MoO2Cl2(ads) → MoO2Cl(ads) + Cl(ads) on Mo(321) at a B precoverage of 16.2 nm⁻², surface cell area 1.11 nm²; RPBE//rev-vdW-DF2 (remark: the barrier may be far too high, as the path may not begin at the reactant's lowest pose; the search may have missed a lower arrangement of the layer); ETS relative to the gas-phase reactant: -1.17 eV
Ru(acac)3(ads) → Ru(CH3C(O)CHC(CH2)O)(acac)2(ads) + H(ads) on B-precovered Ru(0001) (23.9 B/nm²), 1.59 nm² cell, acac: acetylacetonate; RPBE//rev-vdW-DF2 (remark: the surface itself rearranges; the layer rearranges into a lower form than its reference; the search may have missed a lower arrangement of the layer); ETS relative to the gas-phase reactant: 2.07 eV; transition-state destabilization relative to the clean surface, both energies referenced to the gas (positive = less stable): 0.77 eV
the reaction RhCl(PF3)2* → RhCl(PF3)* + PF3* on Rh(111) precovered with 23.5 B per nm², 1.57 nm² cell; RPBE//rev-vdW-DF2 (remark: the layer has a lower arrangement that the search missed; the barrier may be far too high, as the path may not begin at the reactant's lowest pose; the surface itself rearranges; the search may have missed a lower arrangement of the layer); ETS relative to the gas-phase reactant: -1.62 eV